Calculated properties

r2SCAN run on NiNb2N4 [#26] finished: largest site-resolved magnetic moment = 1.46 μ_B, saturation magnetisation μ_0M_s = 0.00 T
r²SCAN+U+rVV10 run on YBiCo2Se5 [#11] finished: largest site-resolved magnetic moment = 2.53 μ_B, saturation magnetisation μ_0M_s = 0.00 T, energy of the lowest non-ferromagnetic order relative to the ferromagnetic state = -42 meV per magnetic atom
r2SCAN run on Sc4FeGa12 [Im-3m] finished: largest site-resolved magnetic moment = 2.05 μ_B, saturation magnetisation μ_0M_s = 0.07 T, modulus of the electron spin polarization P(E_F) = 38 %, energy of the lowest non-ferromagnetic order relative to the ferromagnetic state = 29 meV per magnetic atom
r²SCAN+U run on FeInHf2O6 [#14] finished: largest site-resolved magnetic moment = 3.29 μ_B, saturation magnetisation μ_0M_s = 0.00 T, energy of the lowest non-ferromagnetic order relative to the ferromagnetic state = -69 meV per magnetic atom